Calculations on LiMgAuAl2O5 (P21/m) with r2SCAN+rVV10 (remark: with spin-orbit coupling) yield an energy relative to competing phases of 91 meV/atom.
With HSE, we obtain for ZnPbO2 (Pnma, no. 62) a formation energy per atom of -1.20 eV/atom.
With r²SCAN, we obtain for Ti2HfSrO7 (I-4m2, no. 119) a net magnetization of 0.00 μB per atom.
With r²SCAN, we obtain for ZnMgBaSb2 (P3m1, no. 156) a theoretical band gap E_g of 0.57 eV.
With phonons at Γ and the response to a field (r2SCAN+rVV10), we obtain for AgZn2AlTe4 (I-42m) a static relative permittivity supplied to AMSET of 10.1 and an effective polar optical phonon energy ħω_po of 26 meV.
With Boltzmann equation in r2SCAN+U, we obtain for LiFe2AlRh2O8 (P43212) (temperature: 300, grain: 50) a mean fractional linewidth ⟨Γ/ω⟩ at T = 300 K from the r2SCAN+U phonon Boltzmann equation of 0.86 % and a coherence fraction κ_C/κ_L at 300 K (r2SCAN+U, BTE) of 1.96 %.
With r2SCAN+rVV10, we obtain for BiSrK (Pnma, no. 62) an atomic volume of 41.0 Å³/atom.
Calculations on Ti7N8 (Fm-3m, no. 225) (spin-orbit: if heavy) with linear response in r2SCAN yield an electron-phonon coupling constant λ of 0.53.
With r²SCAN, we obtain for NbMg2B6 (P6/mmm, no. 191) a B_0 of 200 GPa.
With r²SCAN, we obtain for Li6Os8Rh7 (P-3m1) an atomic volume of 13.7 Å³/atom.
With r2SCAN+rVV10, we obtain for AlSiCN (Pmn21, no. 31) a formation energy per atom of -0.95 eV/atom.
Calculations on kyanite-type Al2GeO5 with HSE yield a net magnetization of 0.00 μB per atom.
With r²SCAN, we obtain for AlLiSb4O8 (P-4b2, no. 117) a B_0 of 59 GPa.
With HSE06 with spin-orbit coupling where it matters, over all directions, we obtain for GaAs5 (Pbam) (carriers: electrons) a CBM effective mass of 0.30 m0.
Calculations on Mg6LuCsS8 (R-3m, no. 166) (temperature: 300) with r²SCAN yield a r2SCAN Boltzmann-transport lattice thermal conductivity κ_l along the best-conducting direction at 300 K of 10.39 W/mK, an isotopically pure average lattice thermal conductivity at 300 K (r2SCAN, BTE) of 8.20 W/mK, a τ_4ph⁻¹/τ_tot⁻¹ for heat-carrying modes (r2SCAN-BTE, T = 300 K) of 10.0 %, a Λ at κ_cum/κ_L = 0.5 (r2SCAN phonon BTE, 300 K) of 26.6 nm, a r2SCAN-BTE κ_l ∥ a at 300 K of 10.39 W/mK and a component of the lattice thermal conductivity tensor along b at 300 K (DFT-r2SCAN, BTE) of 10.39 W/mK.
With r2SCAN+rVV10, we obtain for BiHg2TaF6 (C2/m) a net magnetization of 0.05 μB per atom.
Calculations on KHf2Zr4As3Te6 (Amm2) with r2SCAN, from the Fermi surface yield an average unscreened plasma frequency of 2.25 eV.
In the lab, ZnGeP2 (I-42d) shows an electronic permittivity of 10.07 (chalcopyrite). Calculations on chalcopyrite ZnGeP2 (I-42d) with r2SCANh yield an ε_∞ of 9.77, a frequency of the lowest Γ-point optical mode of 103 cm⁻¹ and an ω_max(Γ) with LO–TO splitting of 411 cm⁻¹.
With r2SCAN+rVV10, we obtain for the (111) surface of TbPbSn2 (P4/mmm) a work function of 3.94 eV.
With GGA-PBEsol, we obtain for AlCuLi2 (F-43m, no. 216) a shear modulus of 36 GPa and a Young's modulus of 91 GPa.
Calculations on SbN (P63mc, no. 186) with HSE yield a theoretical band gap E_g of 1.82 eV.
Calculations on RaPo (P63/mmc, no. 194) (temperature: 300) with Boltzmann equation in PET-MAD, on a structure that the potential relaxed and DFT didn't yield a relative weight of the Wigner coherence term in κ_lat at 300 K (BTE with an ML interatomic potential) of 9.13 %, a fraction of the scattering of heat-carrying phonons arising from four-phonon (4ph) processes at 300 K in a Boltzmann transport calculation with a machine learning interatomic potential (MLIP) of 17.3 %, a phonon mean-free-path at a normalised accumulated thermal conductivity of 0.5 at 300 K (Peierls–Boltzmann equation, ML interatomic potential) of 9.8 nm, a κ_lat (a axis, 300 K, MLIP-BTE) of 1.08 W/mK, a lattice thermal conductivity κ_b at 300 K from BTE calculations with an ML potential of 1.08 W/mK and a lattice thermal conductivity κ_L in the c direction at 300 K from the phonon BTE with a machine learning interatomic potential of 0.88 W/mK.
With DD-r2SCANH with spin-orbit coupling, we obtain for PbGe2O6 (P-31m, no. 162) a smallest vertical gap relative to the band gap E_g, both from DD-r2SCANH of 0.08 eV.
With G0W0@r2SCAN, we obtain for In2CdBiO6 (R3, no. 146) (start: r²SCAN) a quasiparticle renormalization factor Z at E_F from G₀W₀ on top of r²SCAN of 0.58, a band narrowing at E_F from r2SCAN to G0W0 of -20 % and a width of the occupied bands in r²SCAN-based single-shot GW of 7.07 eV.